{"formula": "Hg5SSeTe3", "sg": "Cm", "case": "neutral Hg vacancy (next to 4 Te), 30-atom cell, from the pure elements", "xc": "r²SCAN", "defect formation energy [eV]": 1.4}
{"formula": "rhombohedral In6AlP6Sb", "sg": "R3m", "case": "neutral vacant P site (site 4 of 6), 42-atom cell, from the pure elements", "xc": "SevenNet-l3i5 (machine-learned potential)", "defect formation energy [eV]": 2.5}
{"formula": "rhombohedral ordered Cd0.25Hg0.75Te", "sg": "R3m", "case": "neutral vacant Te site (site 3 of 4), 32-atom cell, from the pure elements", "xc": "PBEsol+D3", "remark": "doubtful: it includes the strain energy of another functional's geometry", "defect formation energy [eV]": 3.1}
{"formula": "tetragonal Rb3PtH5", "sg": "P4/mbm", "case": "neutral vacant Rb site (8-fold site), 36-atom cell, from the pure elements", "xc": "r²SCAN", "defect formation energy [eV]": 3.4}